At the rev-vdW-DF2 level, the band of the symmetric Ga-C stretch of CH3 bonded to Ga (mixed with the Ga-O stretch of O bonded to Ga and Si; motion of the slab's own bonds; 2 modes per cell) at the reacting site after the step O-SiMe3* + GaMe3 → O-GaMe2* + SiMe4 (earlier: SiMe3(NMe2) binds at O-H and loses NMe2 as HNMe2) on (101) surface of α-cristobalite SiO2 with 4.9 Q³ silanols/nm² (1.6 nm² cell) (remark: such values missed their lab check in r2SCAN+rVV10; the product may have lower forms; less sure, as it couples to atoms that were held) shows an intensity-weighted ⟨ν̃_harm⟩ of 545 cm-1.